DFT results

A neutral Mg-site vacancy (V_Mg) (site 2 of 5) in Mg13Co in C2/m, #12 (28-atom supercell, Mg-rich conditions) was studied in r2SCAN+rVV10, where its formation energy equals 1.02 eV.

Within HSE06, neutral H in an interstitial position (H_i) in In3Al2NP4 in Cm, #8 (30-site supercell, all Δμ = 0 relative to the elemental phases) (remark: doubtful: it includes the strain energy of another functional's geometry) is found to have a formation energy of 0.30 eV.

Within r2SCAN, a neutral Al-site vacancy (V_Al) (site 3 of 4) in ordered Ga0.125Al0.875P in P-42m, #111 (64-site supercell, all Δμ = 0 relative to the elemental phases) is found to have a formation energy of 5.44 eV.

Within SevenNet-l3i5 (machine-learned potential), a neutral Se-site vacancy (v_Se) in a sheet of HfVS2Se2 (36-site supercell, all Δμ = 0 relative to the elemental phases) is found to have a formation energy of 0.54 eV.

Neutral antisite Nb on the Mo sublattice (Nb_Mo) (site 1 of 6) in NbMo11Al4 in Amm2, #38 (32-site supercell, all Δμ = 0 relative to the elemental phases) was studied in rev-vdW-DF2 (remark: doubtful: it includes the strain energy of another functional's geometry), where its formation energy equals -0.04 eV.

A neutral In-on-Al antisite (site 1 of 3) in InGaAl3N5 in Imm2 (50-atom cell, from the pure elements) was studied in HSE06, where its formation energy equals 3.39 eV.

A neutral Ge-site vacancy (V_Ge) in MgSc2Ge2 in P4/mbm, #127 (30-site supercell, all Δμ = 0 relative to the elemental phases) was studied in r2SCAN+SOC (remark: doubtful: it includes the strain energy of another functional's geometry), where its formation energy equals 2.33 eV.

A neutral C-site vacancy (V_C) (next to 4 Nb and 2 Ti) in Ti5Nb3C2N6 in Pm, #6 (32-site supercell, all Δμ = 0 relative to the elemental phases) was studied in r2SCAN+SOC (remark: doubtful: it includes the strain energy of another functional's geometry), where its formation energy equals 0.80 eV.

A neutral Ni vacancy (site 2 of 4) in Ti2Ni9Sb in P4/mmm (48-atom cell, from the pure elements) was studied in LDA (remark: doubtful: it includes the strain energy of another functional's geometry), where its formation energy equals 2.36 eV.

A neutral O self-interstitial (O_i) in Ti3Cu2O in P4132, #213 (24-site supercell, all Δμ = 0 relative to the elemental phases) was studied in LDA (remark: doubtful: it includes the strain energy of another functional's geometry), where its formation energy equals -3.89 eV.

A neutral N-site vacancy (V_N) in PbC2N2S2 in C2/c, #15 (28-site supercell, all Δμ = 0 relative to the elemental phases) was studied in HSE06, where its formation energy equals 2.70 eV.

A neutral Ba vacancy in Ba6ZrS8 in Fm-3m (30-atom cell, from the pure elements) was studied in r2SCAN+D3(BJ)-ATM, where its formation energy equals 7.89 eV.